Computed values

Task: estimate the PBEsol result for ScAgCr<sub>2</sub>O<sub>8</sub> [I-4m2].
Answer: atomic volume 12.2 Å³/atom

Task: estimate the r2SCAN result for ordered Ga<sub>0.8</sub>Al<sub>0.2</sub>P<sub>0.6</sub>As<sub>0.4</sub> [R3m].
Answer: atomic volume 21.3 Å³/atom